First-principles data

* Bi1 O4 Pt2 [I4_1/a, tetragonal]: DFT-r2SCAN D_calc 12.34 g/cc, energy relative to the most stable decomposition products -13 meV atom⁻¹, cohesive energy 4.44 eV per atom, electronic DOS g(EF) 0.31 per eV per atom
* Cs1 La1 O2 [P6_3/mmc, hexagonal]: r2SCAN, from the elastic constants vL (polycrystal) 4.32 km/s, vt (polycrystal) 2.27 km/s, Debye temperature (TD) derived from the elastic tensor 265 K
* Na2BiInS4 [P2/c]: r2SCAN, of the electrons alone, at long wavelengths refractive index (RI) 2.906, n_max − n_min 0.365
* Co1 Ge2 La1 [Cmcm, orthorhombic], element: Co: r2SCAN, with a core hole average Co 2p3/2 core-electron binding energy (CEBE) in the core-hole approach 777.86 eV, ΔEB of Co 2p3/2 (max − min over sites) 0.00 eV
* B1 F4 Rb1 [I4_1/amd, tetragonal]: r2SCAN+rVV10 frequency of the lowest Γ-point optical mode -23 cm-1, maximum zone-center phonon frequency with LO-TO splitting 1157 cm-1
* Be3AlN3 [R3m]: DFT-r2SCAN formation enthalpy -1.25 eV per atom
* As1 Pd5 Sb1 [P4/mmm, tetragonal]: DFT-r2SCAN D_calc 10.52 g/cc, energy relative to the most stable decomposition products 12 meV atom⁻¹, cohesive energy 4.10 eV per atom, electronic DOS g(EF) 0.65 per eV per atom
* Be1 Ca1 Si1 [P-6m2, hexagonal]: DFT-r2SCAN volume 19.1 Å³ per atom
* H3 K1 Se10 Si4 [P-1, triclinic]: r2SCAN+rVV10 D_calc 3.45 g/cc, cohesive energy 3.48 eV per atom
* Ba1 O6 Sb2 [P-31m, trigonal]: an independent-particle absorption spectrum (r2SCAN, shifted to HSE06's gap) (remark: by direct transitions alone, 0.53 eV above the indirect gap) optical absorption edge taken at α = 1 μm⁻¹ 5.36 eV
* Na2Be2O3 [C2/m]: DFT-r2SCAN formation enthalpy -2.32 eV per atom
* K1 La1 S4 Si1 [P2_1, monoclinic]: r2SCAN+rVV10 formation enthalpy -1.71 eV per atom
* Cu1 Mg3 Zn5 [P-3m1, trigonal]: DFT-r2SCAN formation enthalpy -0.19 eV per atom
* K2Tl2SiTe4 [C2/c]: DFT-r2SCAN volume 40.3 Å³ per atom
* Al1 Au1 Te2 [I-42d, tetragonal]: r2SCAN+D4 net spin moment 0.00 μ_B/atom
* melilite-type Na2LiBe2F7: DFT-r2SCAN formation enthalpy -3.31 eV per atom